According to DFT-PBEsol, LiSr2Fe2N3 [C2/c] has an a-axis lattice constant of 6.445 angstrom, a unit-cell parameter b of 11.16 angstrom and a lattice parameter c of 6.438 angstrom.
According to PBEsol+U, AmCl3 [P63/m] has a maximum site-projected spin moment of 6.123 μB.
According to DFT (r2SCAN), a (110)-oriented film of intermetallic Ta₃Nb₄Rh (thickness ≈ 9 Å, Zr substituted for the outermost Nb) has a work function Φ of 4.11 eV.
According to DFT-PBEsol, the point defect S_P (site 1 of 3) in In₇N₂P₃As₂ [No. 1] (substituted fraction x = 1/6) has a calculated energy gap between occupied and unoccupied states of 0.000 eV.
At the DFT (r2SCAN) level, the point defect In_Mg in intermetallic SrCa₃Mg [No. 221] (substituted fraction x = 1/6) shows a near-Fermi-level density of states (DOS, window half-width ≈ 0.4 eV) of 0.946 states/eV per atom.
At the SG4 level, the neutral point defect Tiᵢ in titanium nitride (Ti₆N) [No. 162] (supercell size: 28 atoms) shows a near-Fermi-level density of states (DOS, window half-width ≈ 0.4 eV) of 0.974 states/eV per atom.
At the HSE06+D3(BJ) level, a neutral S-on-Hf antisite (site 1 of 2) in Hf2TaS3Se3 [P3m1] (36-atom cell, from the pure elements) (remark: doubtful: it includes the strain energy of another functional's geometry) shows a defect formation energy of 6.26 eV.
According to DFT (r2SCAN), the point defect Cd_Al in intermetallic CrFeCo₄Al₂ [No. 166] (25% Cd substitution) has a near-Fermi-level density of states (DOS, window half-width ≈ 0.4 eV) of 0.753 states/eV per atom, a spin polarisation in the vicinity of the Fermi level of 14.90 %, a net spin magnetic moment per cell of 16.55 μB and a maximum site-projected spin moment of 2.884 μB.